DFT results

## RuAl (ruthenium aluminide) (space group Pm-3m, no. 221), freestanding 1.9-nm-thick (110)-oriented thin film, 9 atomic layers, with 7.9 F atoms/nm² adsorbed in an ordered layer on the top face, 300 K, current along [1-10]
r2SCAN results
remark: not checked against measurements
G_ball/W (ΔEF = -0.2 eV): 22.9 G₀/nm
G_ball/W (ΔEF = -0.1 eV): 21.3 G₀/nm
G_ball/W (ΔEF = +0.1 eV): 18.3 G₀/nm
G_ball/W (ΔEF = +0.2 eV): 16.0 G₀/nm